Calculated properties

monoclinic Y<sub>2</sub>GeO<sub>5</sub> (yttrium oxyorthogermanate) in C2/c, (001) biaxial strain, ε = +0.8% | GGA-PBE | E(ε) − E(0): 1.019 meV atom⁻¹ | mean in-plane stress (negative in compression): 1.550 GPa
orthorhombic SiO<sub>2</sub> (silica) in Ima2, (100) biaxial strain, ε = +1.5% | GGA-PBEsol | E(ε) − E(0): 0.669 meV atom⁻¹ | mean in-plane stress (negative in compression): 0.396 GPa
tetragonal Ba<sub>3</sub>In<sub>2</sub>O<sub>6</sub> in I4/mmm, (100) biaxial strain, ε = -0.8% | CHGNet 0.3.0+D3(BJ) (machine-learned potential) | E(ε) − E(0): 0.420 meV atom⁻¹ | mean in-plane stress (negative in compression): -0.654 GPa
tetragonal TiNbN<sub>2</sub> in P4/mmm, -1% axial strain in the [100] direction | rVV10 (remark: doubtful) | E(ε) − E(0): 0.925 meV atom⁻¹
rhombohedral CdZnSn<sub>2</sub>O<sub>6</sub> in R3, sheared by +2.4% between the [0001] and [11-20] axes | GGA-PBE | E(ε) − E(0): 0.438 meV atom⁻¹ | τ<sub>shear</sub>: 0.493 GPa
cubic LiH (lithium hydride) in Fm-3m, sheared by +1.8% between the [110] and [001] axes | GGA-PBE | E(ε) − E(0): 0.399 meV atom⁻¹ | τ<sub>shear</sub>: 0.882 GPa
orthorhombic ThOs<sub>2</sub>B<sub>2</sub> in Fddd, (010) biaxial strain, ε = +1.5% | SevenNet-l3i5 (machine-learned potential) | E(ε) − E(0): 6.418 meV atom⁻¹ | mean in-plane stress (negative in compression): 4.387 GPa
trigonal In<sub>2</sub>GaAlSb<sub>4</sub> in P3m1, (0001) biaxial strain, ε = -2.4% | GGA-PBEsol | E(ε) − E(0): 12.10 meV atom⁻¹ | mean in-plane stress (negative in compression): -2.632 GPa
orthorhombic Ba<sub>2</sub>SrTi<sub>3</sub>O<sub>9</sub> in Cmmm, -2.4% axial strain in the [010] direction | GGA-PBE | E(ε) − E(0): 6.412 meV atom⁻¹ | longitudinal stress in uniaxial tension (+) or compression (−): -6.794 GPa
monoclinic Hf<sub>5</sub>ZrN<sub>6</sub> in P2/m, sheared by +1.12% between the [010] and [001] axes | PET-MAD-S 1.6 (machine-learned potential) | E(ε) − E(0): 0.833 meV atom⁻¹ | τ<sub>shear</sub>: 1.999 GPa
trigonal YScN<sub>2</sub> in P3m1, +3% axial strain in the [0001] direction | PET-MAD-S 1.6 (machine-learned potential) | E(ε) − E(0): 12.19 meV atom⁻¹ | longitudinal stress in uniaxial tension (+) or compression (−): 10.03 GPa
K2NiF4-type strontium orthostannate in I4/mmm, (001) biaxial strain, ε = -2% | rigid-ion Morse (force field) | E(ε) − E(0): 9.325 meV atom⁻¹ | mean in-plane stress (negative in compression): -5.211 GPa
orthorhombic NaAlAsI in Fmmm, (010) biaxial strain, ε = +0.5% | MACE-MPA-0+D3(BJ) (machine-learned potential) | E(ε) − E(0): 0.294 meV atom⁻¹ | mean in-plane stress (negative in compression): 0.358 GPa
W3MoO12 in I4mm, -3% biaxial strain in the (001) plane | GGA-PBEsol | E(ε) − E(0): 34.25 meV atom⁻¹ | mean in-plane stress (negative in compression): -12.31 GPa
Hf8N5 in P-4m2, +1.2% uniaxial strain along [001] | GGA-PBEsol (remark: doubtful) | E(ε) − E(0): 1.826 meV atom⁻¹
Co6PdNi in Pm, -4.5% biaxial strain in the (001) plane | GGA-PBEsol (remark: doubtful) | E(ε) − E(0): 81.73 meV atom⁻¹
AlSb in F-43m, -0.8% uniaxial strain along [110] | r2SCAN+rVV10 | E(ε) − E(0): 0.513 meV atom⁻¹ | longitudinal stress in uniaxial tension (+) or compression (−): -0.687 GPa
trigonal MgCdS<sub>2</sub> in P3m1, +4.5% axial strain in the [11-20] direction | GGA-PBE | E(ε) − E(0): 7.260 meV atom⁻¹ | longitudinal stress in uniaxial tension (+) or compression (−): 2.170 GPa
cubic HfCo<sub>2</sub> in Fd-3m, (001) biaxial strain, ε = -1.5% | MACE-MPA-0 (machine-learned potential) | E(ε) − E(0): 4.053 meV atom⁻¹ | mean in-plane stress (negative in compression): -3.232 GPa
tetragonal SnSiGe<sub>2</sub> in P-4m2, under uniaxial strain of +3.6% in the [001] direction, other dimensions fixed | GFN1-xTB (tight binding) | E(ε) − E(0): 9.220 meV atom⁻¹ | longitudinal stress in uniaxial tension (+) or compression (−): 3.152 GPa
In2AlGaN4 in P3m1, -0.8% uniaxial strain along [11-20] | SevenNet-l3i5 (machine-learned potential) | E(ε) − E(0): 0.497 meV atom⁻¹ | longitudinal stress in uniaxial tension (+) or compression (−): -1.466 GPa
trigonal SiGe in P3m1, -0.5% axial strain in the [1-100] direction | GFN1-xTB (tight binding) | E(ε) − E(0): 0.201 meV atom⁻¹ | longitudinal stress in uniaxial tension (+) or compression (−): -0.555 GPa
CuAu-ordered Ga<sub>2</sub>SbAs, sheared by +1.12% between the [110] and [001] axes | GGA-PBEsol | E(ε) − E(0): 0.410 meV atom⁻¹ | τ<sub>shear</sub>: 0.466 GPa
WSSe, 2D form, in-plane strain: +0.75%, biaxial | GGA-PBEsol | E(ε) − E(0): 1.542 meV atom⁻¹ | mean in-plane 2D stress (positive = tensile): 1.229 N/m